Simulation summary

PBE+D3(BJ) gives NbSeSBr2 (space group Cm) a nearest-neighbor distance averaged over Se atoms of 2.169 Å and a nearest-neighbor distance averaged over S atoms of 2.169 Å.
GGA-PBE gives ordered BaSe0.5S1.5 (space group P1) a nearest-neighbor distance averaged over Se atoms of 2.295 Å.
r²SCAN predicts that KNaH2SeS (space group Pm) has a nearest-neighbor distance averaged over Se atoms of 1.468 Å.
r2SCAN+D3(BJ) predicts that ordered ThSe1.5S1.5 (space group Pm) has a nearest-neighbor distance averaged over Se atoms of 2.469 Å and a nearest-neighbor distance averaged over S atoms of 2.457 Å.